First-principles data

Task: estimate the LAK ΔSCF on r2SCAN geometries result for a Ga atom (with a share of the trapped electrons; neighbours O at 1.88, 1.90 and 1.91 Å; nearest metal In at 2.66 Å; 3.06 Å from the defect) at interstitial H (charge -1; as a hydroxyl; nearest metals Ga at 2.4 Å, Zn at 2.5 Å, Zn at 2.9 Å, Zn at 2.9 Å and Ga at 3.1 Å) in a-InGaZnO<sub>4</sub> obtained at a quenching rate of 3 K ps⁻¹ (remark: not checked against measurements; a learned potential made the glass; metals trap two of the electrons, and in HSE06 such forms are almost never as stable as charge +1; without the cell's charged background, about 0.2 eV higher per unit of positive charge).
Answer: Ga 2p XPS binding energy shift vs. the mean over Ga atoms in the defect-free film -0.52 eV